Calculated properties

Calculations on the reaction TiCl(OH)<sub>3</sub>⁺(g) → Ti(OH)<sub>3</sub>⁺(g) + Cl(g) with ωB97M-V//ωB97X-D3(BJ) (remark: not checked against measurements) yield a D(0 K) of 1.03 eV.

With r2SCAN-D4/SMD//B3LYP-D4, we obtain for Sc-O bond breaking by OH⁻(aq) in Sc<sub>2</sub>O<sub>3</sub> modeled as a Sc(OH)<sub>2</sub>(H<sub>2</sub>O)-OSc(OH)<sub>2</sub>(H<sub>2</sub>O) cluster (hydrolysis reaction, 3 additional explicit waters, etchant concentration 1 mol/L) (remark: this method missed its lab check; the metal has fewer neighbors than in many solids, so may react far more easily than its film; the metal may hold too few waters; ωB97M-V's barriers on metals are below measured ones; forms with a further bridge, which can be much lower, were left out) a ΔG‡ at 25 °C (maximum rise in G from the reactants or any prior minimum) of 46.8 kJ/mol and a log10 k (Eyring, per bond, k in s⁻¹, 25 °C, 1 M etchant) of 4.6.

With LDA, we obtain for Sc-substituted wurtzite GaN (58.3% cation-site substitution) (zero stress, one Sc<sub>28</sub>Ga<sub>20</sub>N<sub>48</sub> special quasirandom structure (SQS)) (remark: the same calculation in HSE06 missed its lab check) a calculated band gap (counting any defect levels) of 1.89 eV.

With r2SCAN, we obtain for B substituting for Si at the coincidence interface of C54 TiSi2(001) with Si-terminated 3C-SiC(111) (substituting on the most open Si site, one solute atom per 0.59 nm², matched at 3:7 surface cells, rotated by 10.7°, SiC strained by 1.6% and 1%, with a the shortest axis and c the longest) (remark: not checked against measurements; an idealized interface, with no sites tried inside the SiC; the solute relaxes over 1 Å off that site) an impurity segregation energy with respect to a substitutional lattice site in bulk TiSi<sub>2</sub> (negative if bound) of -1.10 eV.

Calculations on an inhibitor layer of (dimethylamino)trimethylsilane (bound by SiMe3(NMe2) + H* → SiC3H9* + C2H7N) on Si<sub>0.5</sub>Ge<sub>0.5</sub>(100)(2×1) at 1 ML H coverage (one H on each dimer atom) (surface cell area 1.22 nm²) with HSE06-D3(BJ)//r2SCAN+rVV10 (remark: r2SCAN+rVV10 missed its lab check on layers' densities and losses; this layer may not form) yield a saturation coverage θ<sub>sat</sub> (filled until no sites remain or further molecules gain over 0.5 eV less than the first) of 2.4 molecules per nm².

Calculations on an isolated Na adatom on free-standing graphene containing a Stone-Wales defect with RPBE on r2SCAN+rVV10 geometries (remark: not checked against measurements) yield a through-sheet diffusion barrier from where the atom lands of 8.21 eV.

With harmonic transition-state theory on rev-vdW-DF2, we obtain for the surface reaction BBr(ads) → B(ads) + Br(ads) on W(110) (remark: this method missed its lab check on barriers) a decadic logarithm of the forward rate coefficient in s⁻¹ at 200 °C of 10.1, a decadic logarithm of the forward rate coefficient in s⁻¹ at 300 °C of 10.4, a decadic logarithm of the forward rate coefficient in s⁻¹ at 400 °C of 10.7 and a lg(k<sub>rev</sub>/s⁻¹) at 300 °C, site-normalised, unit coverages of 4.3.

With r2SCAN + a Boltzmann size-effect model, we obtain for LaPd<sub>2</sub>Si<sub>2</sub> (space group I4/mmm, #139) ((101) surface orientation, [010] transport direction, no grain boundaries, purely diffuse surface scattering) (remark: not checked against measurements; its bulk resistivity comes from a calculation that missed its lab check) a 295 K resistivity of a square nanowire, 5 nm × 5 nm cross-section of 60.0 micro-ohm cm, a 295 K resistivity of a square nanowire, 10 nm × 10 nm cross-section of 42.4 micro-ohm cm and a 295 K resistivity of a square nanowire, 20 nm × 20 nm cross-section of 33.5 micro-ohm cm.

With a mean-field microkinetic model on r2SCAN+rVV10//rev-vdW-DF2 (worse than guessing on published processes), we obtain for thermal atomic layer deposition of CoAl on the Al/Co-terminated CoAl(110) surface with sequential CoH(PF<sub>3</sub>)<sub>4</sub> and Al(CH<sub>3</sub>CH(CH<sub>2</sub>)CH<sub>3</sub>)3 pulses (doses: 10 Pa for 2 s then 100 Pa for 10 s, with 5 s purges) (remark: this model missed its lab check; growth from the precursor alone may be false; the slab's lower magnetic state isn't used; no growth of CoAl, with solid C favoured; that may be false, as this functional puts deposition too far uphill) a net areal density of Al atoms added per cycle at 100 °C of 0.00 atoms/nm² and a net areal density of Co atoms added per cycle at 100 °C of 0.00 atoms/nm².

With PBEsol, we obtain for Gd-doped polar orthorhombic ZrO<sub>2</sub> (Pca2₁) with Gd on 6.25% of cation sites and charge-compensating vacancies on 1.56% of O sites ((001) film, 0% biaxial strain, Zr<sub>30</sub>Gd<sub>2</sub>O<sub>63</sub> SQS cell, homogeneous polarization switching with polar and spacer layers interchanged) (remark: the same calculation in r2SCAN+rVV10 missed its lab check; real films switch at far lower fields) an ideal coercive field from the steepest point of the switching energy profile, forward of 5.4 MV/cm and an intrinsic coercive field from the maximum slope of the switching path, backward of 5.4 MV/cm.

With r2SCAN-D4//PBE0-D3(BJ), we obtain for the gas-phase reaction Se(OtBu)2 + H2O → Se(OH)(OtBu) + tBuOH (remark: not checked against measurements; the barrier from the reactants' complex may be much higher) a ΔH^‡ at 298 K for one step, referenced to isolated reactants of 112.4 kJ/mol.

Calculations on a vacancy of O next to interstitial H in monoclinic HfO2 (space group P21/c) (charge -1, on the O site with 4 Hf at 2.14 to 2.25 Å, atom: O with 4 Hf at 2.09 to 2.28 Å, 2.2 Å from the defect) with r2SCAN yield an O Bader charge q (ground state) of -1.35 e and a Δq<sub>Bader</sub>(O) relative to the pristine bulk of 0.00 e.